## GdCuSi (P63/mmc), -4.5% biaxial strain in the (10-10) plane
PBEsol results
net moment: 2.35 μB/atom
lab value: unstrained GdCuSi (AlB2 type, P6/mmm): saturation moment per atom = 2.3 μB

## hexagonal VSn2 (P6222)
BEEF-vdW results
net moment: 0.29 μB/atom